DFT-HSE06 gives Ir on the Zn site (Ir_{Zn}) (site 5 of 8) in ZnS (P3m1, trigonal) (1 in 24) a theoretical widest gap near the Fermi level of 1.566 eV, a theoretical gap between filled and empty levels of 1.566 eV and a net spin moment of the cell of 3 μB. In experiments on undoped ZnS (sphalerite, F-43m), the band gap is 3.6 eV.

DFT-PBEsol predicts that a neutral missing Na atom (V_{Na}) in NaFeAlH6 (P312, trigonal) (72-atom cell) has a net spin moment of the cell of 1 μB and a largest spin moment on one atom of 0.124 μB.

MACE-MPA-0 (machine-learned potential) gives Sr3NbAl2O9 (P-3m1) a formation energy of -2.99 eV per atom.

HISS gives vanadium on the Sn site in Sr2SnO4 (P42/ncm, tetragonal) (1 in 4) a theoretical gap between filled and empty levels of 4.333 eV, a net spin moment of the cell of 1 μB and a largest spin moment on one atom of 0.850 μB.